{"formula": "ordered Sn0.5Ge0.5Se0.125S0.125Te0.75", "sg": "Pm", "xc": "HSE06", "remark": "doubtful: it includes the strain energy of another functional's geometry", "ΔE_mix vs. R3m Sn2Ge2STe3 and R3m Sn2Ge2SeTe3 [meV per atom]": -0.173}